Simulation summary

Q: What does LDA on r2SCAN geometries give for the intrinsic stacking fault (ISF) on (111) in Al1 Sb1 (F4̄3m)?
A: The planar fault energy is 23.5 mJ/m².